DFT results

compound & case & functional & remark & result \\
\hline
a 5-layer stack of WS2 in AbA BcB AbA CaC AcA stacking & sites lettered from the bottom, anions in capitals & rev-vdW-DF2 with spin-orbit coupling & not checked against measurements & conduction band edge E$_{c}$ at 0.53 of the Γ–K distance from the zone center, relative to the vacuum level on the upper side -4.341 eV; layer 1 contribution to the CBM (layers counted from the bottom) 4 %; layer 2 contribution to the CBM (layers counted from the bottom) 11 %; layer 3 contribution to the CBM (layers counted from the bottom) 29 %; layer 4 contribution to the CBM (layers counted from the bottom) 46 %; layer 5 contribution to the CBM (layers counted from the bottom) 10 % \\
zinc-blende SiGe & copper incorporated on the silicon sublattice, an ordered alloy, charge -2, spin 1/2, about Cs symmetry, nucleus: Cu with 4 Ge at 2.32 to 2.36 Å, part of the defect, 2.36 Å from the atom with the most spin & r2SCAN on HSE06 geometries & transition-metal guests' couplings missed their lab check; much of the isotropic part may be the PAW potential's error; the orbital term is left out, and may be large & copper-63 isotropic hyperfine parameter -40.8 MHz \\